Calculated properties

We ran r²SCAN on Pt₇HfCa₂P₃ (I4̄m2) and found that its states at the Fermi level per eV per atom of its element (Ca 3d) is 0.16, its states at the Fermi level per eV per atom of its element (Hf 5d) is 0.18, its states at the Fermi level per eV per atom of its element (Pt 5d) is 0.30 and its states at the Fermi level per eV per atom of its element (P 3p) is 0.30.
We ran r²SCAN on NiPtCuZn (F-43m) and found that its formation energy is -0.26 eV/atom.
When EuLaTe₂ (R3̄m) is calculated with r²SCAN+rVV10, the states at the Fermi level is 0.49 per eV per atom.
We ran r²SCAN on ordered TiTa₀.₈Nb₀.₂ (C2/m) and found that its bulk modulus is 141 GPa.